Computed values

When a surface Ru atom (bonded to 6 Al and 4 Ru, and to 2 C of the adsorbate; 0.1 Å above the adsorbate-free surface's top heavy atom; one of 2 alike) beside intact adsorbed HfCp(NMe2)3 on bare RuAl(110) surface (coverage 1.00 × 10¹⁴ cm⁻²) is calculated with r²SCAN ΔSCF on r²SCAN+rVV10 geometries (remark: its lab check passed, but had no case like this; partly dissociated, with a bond stretched by over 18%; at best metastable, as a reacted form is lower), the Ru 3d5/2 relative binding energy (substrate line set to zero) is 0.25 eV, the Ru 3d5/2 BE shift from the substrate line (initial-state part only) is 0.19 eV and the ΔBE_final(Ru 3d5/2) vs. substrate peak is 0.06 eV.